{"compound": "gaseous Pt(acac)", "system": "name: (acetylacetonato)platinum", "method": "G0W0@ωB97X-D3(BJ)//ωB97X-D3(BJ)", "remark": "not checked against measurements", "binding energy of occupied level 13 counted down from the HOMO, degenerate levels counted once [eV]": 11.7, "binding energy of occupied level 14 counted down from the HOMO, degenerate levels counted once [eV]": 12.8, "binding energy of occupied level 15 counted down from the HOMO, degenerate levels counted once [eV]": 13.2, "binding energy of occupied level 16 counted down from the HOMO, degenerate levels counted once [eV]": 13.9, "binding energy of occupied level 17 counted down from the HOMO, degenerate levels counted once [eV]": 14.0, "binding energy of occupied level 18 counted down from the HOMO, degenerate levels counted once [eV]": 14.4}
{"compound": "clean (010) surface of β-Ga2O3", "system": "N atom (bonded to 2 C, and to Ga of the surface) of intact adsorbed pyridine, surface coverage 0.73 nm⁻²", "method": "r2SCAN ΔSCF on r2SCAN+rVV10 geometries", "remark": "its lab check passed, but had no case like this; the surface is metastable, as it has a lower form; less sure, as electrons probably drifted into a level that the hole pulls down", "E_B(N 1s) (adsorbate-free surface E_vac = 0, calibrated to one experimental line) [eV]": 406.24}
{"compound": "(V_O + N) near the interface of cation-terminated In0.5Ga0.5As(001) with overlying Al2O3", "system": "0.1 Å into In0.5Ga0.5As from interface 1 (cation-terminated top (001) face of In0.5Ga0.5As, in contact with Al2O3)", "method": "HSE", "remark": "one site in one model; includes a wider rearrangement of the stack; not checked against measurements", "binding energy of N relative to a free N atom (positive if bound), charge state +1 before and after binding [eV]": 4.58, "binding energy of N relative to a free N atom (positive if bound), charge state 0 before and after binding [eV]": 3.66, "binding energy of N relative to a free N atom (positive if bound), charge state -1 before and after binding [eV]": 6.23, "N BE w.r.t. isolated atom (Fermi level at In0.5Ga0.5As VB maximum, positive = bound) [eV]": 4.25, "binding energy with respect to free atomic nitrogen for a mid-gap Fermi level in In0.5Ga0.5As (positive means favourable) [eV]": 3.99, "E_bind(N) (isolated-atom reference, exothermic positive, E_F = E_CBM of In0.5Ga0.5As) [eV]": 3.92}
{"compound": "amorphous In-Ga oxide (In:Ga = 1:2)", "system": "O atom (bonded to 3 Ga; 1.91 Å from the defect) at an O vacancy (charge +2; the missing O was bonded to 1 In and 2 Ga; nearest metals Ga at 2.1 Å, Ga at 2.2 Å, In at 2.9 Å, In at 3.3 Å and Ga at 3.4 Å)", "method": "LAK on r2SCAN geometries", "remark": "such values missed their lab check; a learned potential made the glass", "¹⁷O C_Q [MHz]": -3.10}